Compound, Symmetry, System, Functional, Remark, Result
Al5GaN6, C2/m, -, DFT-PBEsol, doubtful, hole mass (harmonic mean over directions) 0.725 m_e
Cd3F2Br3Cl, Fmm2, -, DFT-PBE, doubtful, hole mass (harmonic mean over directions) 1.657 m_e
Al2SeS, P63mc, "sheet, 3 layers", PBE+D3, -, hole mass (harmonic mean over directions) 4.667 m_e
Li2NbVF6, R3, -, DFT-PBEsol, doubtful, hole mass (harmonic mean over directions) 2.766 m_e
K2ZnS2O6, R-3m, -, mBJ, -, hole mass (harmonic mean over directions) 8.359 m_e
ordered Sn0.75Ge0.25Se2, P2/m, -, revPBE+D3(BJ), doubtful, hole mass (harmonic mean over directions) 0.446 m_e
Y2AsPO8, I-4m2, -, DFT-PBE, -, hole mass (harmonic mean over directions) 3.750 m_e; shear modulus (Hill average) 55.02 GPa; Young's modulus (Hill average) 144.1 GPa; highest zone-centre vibration of the computed cell 986.1 cm⁻¹; energy of mixing from YAsO4 and YPO4 in the I41/amd structure 6.32 meV/atom; Poisson's ratio (Hill average) 0.310
Bi2TeSe2, C2/m, "sheet, 1-layer-thick film", PBE+D3(BJ), -, hole mass (harmonic mean over directions) 0.387 m_e